DFT results

## bare Ru(0001) against SiOCH (modelled by methylated amorphous SiO2 with 2.8 Si-CH3 and 1.4 OH per nm²), initial uptake of (2,4-dimethylpentadienyl)(ethylcyclopentadienyl)ruthenium after the inhibitor acetic acid (100 Pa; a full layer wherever it stays), precursor pressure of 10 Pa
transition-state theory on rev-vdW-DF2//r2SCAN+rVV10 (no better than guessing on published processes) results
remark: this method missed its lab check on sticking probabilities; first steps on ideal surfaces, not a film's selectivity; one patch of a glass that a learned potential made; the slab may have a lower form; this approach missed its lab check on selectivity; uptake on Ru(0001) is rough; uptake on SiOCH may be too low
log10 of the Ru(0001)/SiOCH uptake rate ratio at 150 °C: -24.8
log10 of the Ru(0001)/SiOCH uptake rate ratio at 250 °C: -21.2
log10 of the Ru(0001)/SiOCH uptake rate ratio at 350 °C: -18.2